Cl-doped Zn2SnO4 (P4122), 3.12% Cl_O, 1.5×10²¹ cm⁻³, periodic array of neutral dopants, site beside 3 Zn and 1 Sn, at the undoped r2SCAN lattice, site symmetry 1, no SOC / HSE06 on r2SCAN geometries (remark: this method missed its lab check) / calculated energy gap change due to doping, between the band edges of host character -0.108 eV
BAs (F-43m) with a substitutional sulfur concentration of 2.3×10²¹ cm⁻³ (6.25% of the arsenic sublattice), neutral dopants in a periodic supercell, undoped r2SCAN lattice parameters, without SOC / TASK on r2SCAN geometries (remark: the same calculation in HSE06 missed its lab check) / calculated energy gap change due to doping, between the band edges of host character -0.010 eV
hexagonal MoTe2 (2H, P63/mmc) with 6.25% F occupancy of the Te site (1.6×10²¹ F atoms/cm³), bulk layered material, dopants in the neutral charge state, periodically repeated, pristine-host r2SCAN+rVV10 cell, 3m point symmetry at the dopant site, without SOC / LAK on r2SCAN+rVV10 geometries (remark: not checked against measurements; another form is close in energy, and other methods may prefer it) / calculated energy gap change due to doping, between the band edges of host character 0.317 eV
GaAlAs2 (P-4m2) with Cd on 3.12% of the Ga sites (3.4×10²⁰ cm⁻³), ordered alloy, periodic array of neutral dopants, at the undoped r2SCAN lattice, no spin-orbit coupling / DFT-r2SCAN (remark: the same calculation in HSE06 missed its lab check) / calculated energy gap change due to doping, between the band edges of host character -0.039 eV
InGaZnO4 (R3m) with W on 4% of the Zn sites (4.9×10²⁰ cm⁻³), crystal with Ga and Zn in separate layers, periodic array of neutral dopants, at the undoped r2SCAN lattice, site symmetry 3m, no spin-orbit coupling / DFT-r2SCAN (remark: the same calculation in HSE06 missed its lab check) / calculated energy gap change due to doping, between the band edges of host character -0.011 eV
Si-substituted AlAs (F-43m, 3.12% Si occupancy on the As site, 6.8×10²⁰ cm⁻³), neutral dopants in a periodic supercell, undoped r2SCAN lattice parameters, without SOC / TASK on r2SCAN geometries (remark: the same calculation in HSE06 missed its lab check) / calculated energy gap change due to doping, between the band edges of host character -0.151 eV
GaAlAs2 (P-4m2) with Zn on 3.12% of the Al sites (3.4×10²⁰ cm⁻³), ordered alloy, periodic array of neutral dopants, at the undoped r2SCAN lattice, no spin-orbit coupling / LAK on r2SCAN geometries (remark: the same calculation in HSE06 missed its lab check) / calculated energy gap change due to doping, between the band edges of host character -0.051 eV
Tl-doped Si3Ge (P-4m2, 6.25% of Ge sites substituted, 7.5×10²⁰ cm⁻³), chemically ordered alloy, periodic neutral impurities, r2SCAN lattice of the undoped host, spin-orbit coupling neglected / HSE06 on r2SCAN geometries (remark: this method missed its lab check) / calculated energy gap change due to doping, between the band edges of host character -0.201 eV
Te-substituted GaP (F-43m, 1.56% Te occupancy on the P site, 3.9×10²⁰ cm⁻³), neutral dopants in a periodic supercell, undoped r2SCAN lattice parameters, without SOC / LAK on r2SCAN geometries (remark: the same calculation in HSE06 missed its lab check) / calculated energy gap change due to doping, between the band edges of host character -0.023 eV
InAlP2, P-4m2 phase, with 1.56% of P replaced by S (3.4 × 10^20 cm^-3), chemically ordered alloy, periodic neutral impurities, r2SCAN lattice of the undoped host, spin-orbit coupling neglected / TASK on r2SCAN geometries (remark: the same calculation in HSE06 missed its lab check; the band edge that is followed isn't the host's outermost in this method) / calculated energy gap change due to doping, between the band edges of host character -0.023 eV
MgZnO2 in space group Pmc2₁ with 3.12% Al substitution on the Zn sublattice, 6.6×10²⁰ cm⁻³, chemically ordered alloy, periodic neutral impurities, r2SCAN lattice of the undoped host, spin-orbit coupling neglected / LAK on r2SCAN geometries (remark: the same calculation in HSE06 missed its lab check) / calculated energy gap change due to doping, between the band edges of host character -0.021 eV
Be-substituted BAs (F-43m, 1.56% Be occupancy on the B site, 5.7×10²⁰ cm⁻³), neutral dopants in a periodic supercell, undoped r2SCAN lattice parameters, without SOC / HSE06 on r2SCAN geometries (remark: this method missed its lab check) / calculated energy gap change due to doping, between the band edges of host character -0.068 eV
C-doped GaAlAs2 (P-4m2, 3.12% of As sites substituted, 6.8×10²⁰ cm⁻³), chemically ordered alloy, periodic neutral impurities, r2SCAN lattice of the undoped host, spin-orbit coupling neglected / DFT-r2SCAN (remark: the same calculation in HSE06 missed its lab check) / calculated energy gap change due to doping, between the band edges of host character -0.031 eV
Zn2SnO4 (P4122) containing 7.7×10²⁰ cm⁻³ substitutional Hf on Zn sites (3.12% site fraction), r2SCAN cell dimensions of the dopant-free crystal, periodic neutral dopants on 6-coordinate sites with O ligands, spin-orbit effects excluded / TASK on r2SCAN geometries (remark: the same calculation in HSE06 missed its lab check) / calculated energy gap change due to doping, between the band edges of host character -0.084 eV
γ-InSe:Cd (R3m) with 2% of In replaced by Cd (3.4 × 10^20 cm^-3), no SOC, bulk layered, periodic neutral dopants at the undoped r2SCAN+rVV10 lattice constants, 3m site beside 3 Se and 1 In, upper half of the layer in z / r2SCAN on r2SCAN+rVV10 geometries (remark: the same calculation in HSE06 missed its lab check; another form is close in energy, and other methods may prefer it) / calculated energy gap change due to doping, between the band edges of host character -0.009 eV
P-4m2 InAlP2 doped with 1.4×10²¹ cm⁻³ Si (12.5% of the In sites), chemically ordered alloy, periodic neutral impurities, r2SCAN lattice of the undoped host, spin-orbit coupling neglected / HSE06 on r2SCAN geometries (remark: this method missed its lab check) / calculated energy gap change due to doping, between the band edges of host character -0.112 eV